crystal, space group, method, formation energy from the elements [eV per atom]
monoclinic LaSc3O6, Pc, r2SCAN, -3.78
triclinic Cs2Pb5B4Se12, P1, r2SCAN+rVV10, -0.53
Sc2SnSiSe6, R3, r2SCAN+rVV10, -1.14
rhombohedral NiTe3, R-3, r2SCAN+rVV10, -0.10
Cs2C2, P-62m, r2SCAN, 0.19
rhombohedral ZnBe3Mo4N8, R3m, PBEsol, -0.76
MgNi5As4, C2/m, r2SCAN+rVV10, -0.28
tetragonal YPd3Bi3, P4/nmm, r2SCAN+rVV10, -0.38